Computed values

At the BEEF-vdW on rev-vdW-DF2 geometries level, an ordered monolayer of the phosphonic acid C12H24F3O3P (R-PO(OH)2 → RPO3H* + H*, R = 12,12,12-trifluorododecyl, H* on a surface anion) on unmodified WO₃(001) in the monoclinic phase (coverage 1.84 molecules nm⁻², 1 per surface cell) (remark: this kind of calculation missed its lab check; such changes were mostly too negative; protons moved, so the layer isn't quite the equation's product) shows a change in work function on coating (the step in the vacuum level, with no band bending) of -0.97 eV.

At the HSE06 level, interstitial O in amorphous In-Ga-Zn oxide (In:Ga:Zn = 3:1:2) (at a site where it rests at charge 0 as a peroxide ion, with O bonded to Zn at 2.02 Å, and O bonded to Zn at 1.93 Å, Ga at 1.98 Å, In at 2.39 Å, Fermi level at the conduction band minimum, against ½O2) (remark: a learned potential made the glass; not checked against measurements, and a related check on crystals missed; a single hole may be bound too weakly; one site in one model) shows a formation energy (charge -1) of 0.79 eV.

According to r²SCAN, an oxygen–zirconium divacancy (V_O–V_Zr) in HZO (Pc, No. 7) (alloy with ordered site occupancies, energetically preferred defect structure taken separately for each charge) (remark: the supercell may bias an open shell's anisotropy; not checked against measurements) has a lowest principal value of the elastic dipole (positive if it expands the crystal) (charge -3, Fermi level at the valence band top) of -0.1 eV, a middle principal value of the elastic dipole (positive if it expands the crystal) (charge -3, Fermi level at the valence band top) of 11.2 eV and a highest principal value of the elastic dipole (positive if it expands the crystal) (charge -3, Fermi level at the valence band top) of 14.8 eV.

According to r2SCAN-D4/SMD//B3LYP-D4, the oxidative attack of the aqueous HO₂⁻ ion on the Ge–Si bond of Ge(OSiH₃)₃-SiH₃ (a model cluster for SiGe covered by its native oxide) (3 extra explicit H2O, [etchant] = 1 M, multistep oxidation pathway) (remark: this method missed its lab check; the change with temperature is unreliable; another path, with a much lower barrier, may be taken instead; ωB97M-V's barriers for Ge and SiGe are far above those from measured etch rates) has a log10 of the Eyring rate per bond in s⁻¹ (80 °C, 1 mol/L of etchant) of 8.3.

At the HSE06 on r2SCAN geometries level, an O atom (bonded to 3 Ga; 3.25 Å from the defect) at an O vacancy holding two H (charge +2; as one H on metal and a hydroxyl; the missing O was bonded to 2 Ga and 2 Zn; nearest metals Ga at 1.8 Å, Zn at 2.2 Å, Ga at 2.3 Å, Zn at 2.5 Å and Ga at 3.2 Å) in non-crystalline Ga-Zn oxide of metal composition Ga:Zn = 5:1 (remark: such values missed their lab check; a learned potential made the glass) shows a quadrupole coupling C_Q of ¹⁷O of 6.34 MHz.

According to r²SCAN, Hf₀.₅Zr₀.₅O₂, tetragonal, S.G. P42/nmc, 6.25% of cation sites occupied by Ge (epitaxially strained to the (001) plane of the polar phase at -2% biaxial strain, in its own lowest-energy orientation, single Hf₁₅Zr₁₅Ge₂O₆₄ SQS) (remark: not checked against measurements) has a mean optical permittivity of 4.86.

According to r2SCAN+rVV10//rev-vdW-DF2, the reaction Mo(cyclo[C(CH2)CHCHCHCHCH])(PhMe)* → Mo(PhMe)* + cyclo[C(CH2)CHCHCHCHCH]* on Mo(110) (remark: the same calculation in rev-vdW-DF2 missed its lab check; the saddle has no imaginary mode on a rigid slab; the barrier may be far too high, as the path may not begin at the reactant's lowest pose) has an activation barrier from the adsorbed reactant of 1.58 eV.

According to PW6B95-D3(BJ)//ωB97X-D3(BJ), the gas-phase silylation MoF6 + SiH4 → Mo(SiH3)F5 + HF (remark: not checked against measurements) has a reaction enthalpy at 298 K of 71.3 kJ/mol.

According to optB88-vdW//r2SCAN+rVV10, the reaction C3H9Si* + H2 → C3H10Si + H* at a full inhibitor layer of chlorotrimethylsilane (bound by SiMe3Cl → SiC3H9* + Cl*; 2.2 per nm²) on bare (100) face of TiN (slab cell with a surface area of 1.78 nm²) (remark: r2SCAN+rVV10 missed its lab check on layers' densities and losses) has a transition-state energy (relative to the separated reactants) of 0.73 eV, a largest barrier from a minimum on the path itself of 0.58 eV, a reaction energy (from the separated reactants to the adsorbed products) of -0.20 eV, a reaction energy (from the separated reactants to the separated products) of 0.79 eV and a desorption energy of the gaseous product of 0.99 eV.

At the HSE06 on r2SCAN+rVV10 geometries level, Hf₀.₅Zr₀.₅O₂ (polar orthorhombic Pca2₁) doped with Y on 12.5% of the cation sublattice and charge-balanced by vacancies on 3.12% of O sites (fully relaxed Hf₁₄Zr₁₄Y₄O₆₂ supercell, one special quasi-random structure) (remark: not checked against measurements) shows a theoretical band gap (counting any defect levels) of 5.31 eV.

According to transition-state theory on rev-vdW-DF2//r2SCAN+rVV10, MoCl5 adsorbed on a full inhibitor layer of aniline (bound by aniline → C6H6N* + H*; 2.7 per nm²) on bare NiSi(010) surface, indexed in Pnma with b as the shortest axis (1.13 nm² supercell, gas pressure 10 Pa) (remark: not checked against measurements; the slab has a lower form; with estimated vibrations) has a log10 of the equilibrium fractional coverage by the intact molecule, ignoring reactions (400 °C) of -0.1.

According to PBEsol, the (530) surface of tungsten disilicide (C11b structure, unreconstructed, vicinal to (110)) (remark: not checked against measurements) has a surface energy of 2.73 J/m².